[HSE06@PBE] Li4PH (I41/a), (001) surface, 9.0 Å film: calculated E_gap = 2.18 eV
[AM05] Au10SrRb (P6/mmm, hexagonal): calculated E_gap = 0.00 eV